Calculated properties

Cd9Zn2HgS12 in Cm, #8
functional: LDA
remark: doubtful: it includes the strain energy of another functional's geometry
mixing enthalpy with respect to Cm Cd3ZnS4 and Cm Cd3HgS4: -3.873 meV per atom